Calculated properties

DFT-PBEsol predicts that ReAg3P2 [P-6m2] has a volume of 16.5 Å³/atom.
r2SCAN+rVV10 gives Cs2AuScI6 [Fm-3m, cubic] an energy of formation of -1.24 eV/atom.